Simulation summary

- K2CdTe2 (Ibam): r2SCAN+rVV10 ΔEf -1.03 eV per atom
- monoclinic sodium yttrium iodide NaYI4 (P2/c, #13): HSE theoretical band-gap energy 3.87 eV
- rhombohedral scandium tantalum carbide ScTa4C5 (R-3m, #166): r²SCAN bulk elastic modulus 298 GPa
- rhombohedral BaSb2B2O7 (R32, #155): HSE theoretical lowest direct bandgap 4.14 eV, theoretical band-gap energy (incl. SOC) 3.57 eV
- Ba15PdHf16O48 (Imm2): GGA-PBEsol shear modulus μ 96 GPa, Young's modulus of elasticity 242 GPa
- KDyO2 (R-3m): optB86b-vdW atomic volume 15.9 Å³/atom
- AlI3Cl6 (C2/c): r²SCAN shear modulus μ 3 GPa, Young's modulus of elasticity 7 GPa
- Mn2Fe3Ga3 (Pmmm): r²SCAN formation energy of the most stable exchange antisite pair -0.08 eV
- monoclinic TlAg7Cd16Ga8S32 (Cm, #8): r2SCANh theoretical band-gap energy 1.82 eV
- orthorhombic magnesium germanium nitride (Pna21, #33): r2SCAN+rVV10 mass per unit volume 4.44 g/cm3, energy relative to competing phases -258 meV/atom, cohesive energy (E_coh) 4.66 eV per atom [lab value: density 4.41 g/cm³ (X-ray density, X-ray powder diffraction)]
- triclinic zinc osmium oxide Zn15OsO16 (P1, #1), (11-1) facet: r²SCAN surface energy σ 1.02 J/m^2
- cubic copper aluminum chromium sulfide CuAlCr4S8 (F-43m, #216): HSE theoretical lowest direct bandgap 2.12 eV
- hexagonal intermetallic LaSm3 (P63/mmc, #194), (0001) facet: r²SCAN E_vac − EF 3.33 eV
- rhombohedral Mg2TeSe (R3m, #160), (11-20) facet: r²SCAN surface energy σ 0.40 J/m^2
- monoclinic iridium germanide Ir3Ge4 (C2/m, #12): r²SCAN bulk elastic modulus 146 GPa
- Nb3Se4 (P63/m): GGA-PBEsol bulk elastic modulus 86 GPa
- tetragonal intermetallic ScMgAl2 (P4/mmm, #123), (101) facet: r2SCAN+rVV10 E_vac − EF 3.73 eV
- monoclinic Cu2HgSiSe2S2 (C2, #5): r²SCAN atomic volume 20.7 Å³/atom
- orthorhombic Ag2SiSe2S (Cmc21, #36): r2SCAN+rVV10 atomic volume 22.9 Å³/atom
- monoclinic copper vanadium oxide CuV4O11 (Cm, #8), (010) facet: r2SCAN+U+rVV10 surface energy σ 0.86 J/m^2
- orthorhombic lanthanum gold oxide LaAuO3 (Pbcm, #57), (111) facet: r²SCAN surface energy σ 0.93 J/m^2
- tetragonal lutetium bismuth phosphide Lu4BiP3 (I4/mmm, #139): r2SCAN+rVV10 bulk elastic modulus 85 GPa
- rhombohedral magnesium mercury oxide MgHgO2 (R-3m, #166): G0W0 with spin-orbit coupling theoretical band-gap energy 3.43 eV
- MgV2O5 (Cmcm): r2SCAN+U largest atomic magnetic moment 0.70 Bohr magnetons, magnetization 0.00 T, energy change from FM to the most stable non-FM ordering -3.2 meV per magnetic atom
- orthorhombic yttrium nickel silicide Y2Ni3Si5 (Ibam, #72): r²SCAN shear modulus μ 84 GPa, Young's modulus of elasticity 211 GPa
- Sc2S3 (Fddd), Li on Sc's site: the study of a defect (r2SCAN, against HSE06's band edges) energy of formation of the defect with the Fermi energy at the gap centre, in the growth limit that favours it 1.39 eV, formation energy of the defect on its preferred site (Fermi level at midgap, most favourable chemical potentials) 1.18 eV
- tetragonal lithium strontium nickel nitride LiSr2NiN2 (P42/mnm, #136): r²SCAN mass per unit volume 4.25 g/cm3, energy relative to competing phases 11 meV/atom, cohesive energy (E_coh) 3.86 eV per atom, DOS at the Fermi level 0.04 per eV per atom
- Sr2GaRuO6 (C2/m), neutral O vacancy: r²SCAN ΔM_tot per vacancy 1.43 Bohr magnetons
- tetragonal lanthanum palladium antimonide LaPdSb2 (P4/nmm, #129), neutral missing palladium atom, Pd-rich conditions: r²SCAN energy of formation 0.89 eV
- monoclinic Pb3SiO5 (P21, #4), (101) facet: r²SCAN ionization potential (IP) 5.34 eV
- trigonal intermetallic Ti2Re (P-3m1, #164): r2SCAN+rVV10 theoretical band-gap energy 0.00 eV
- triclinic Cd4Te6O13Cl6 (P-1, #2): r2SCAN+rVV10 total magnetic moment per atom 0.00 Bohr magnetons per atom